Simulation summary

compound, space group, functional, smallest first-neighbour distance of palladium [Å], distance from Pd to its farthest first-shell neighbor [Å]
Ni4PdCo, C2/m, DFT-PBEsol, 2.527, 2.557
In5AgAuPd5, Cm, DFT (r2SCAN), 2.727, 2.883
Zn6Pd2Pt, C2/m, DFT (r2SCAN), 2.557, 2.889
Ni2PdHfSi4, Pm, DFT-PBEsol, 2.475, 3.073